cubic diamond (carbon), substitutional O (O_{C}), charge state -1, Cs symmetry, close to C2v
functional: HSE06 at r²SCAN's lattice
mean distance from O to 2 C neighbours (for the defect's O): 1.390 Å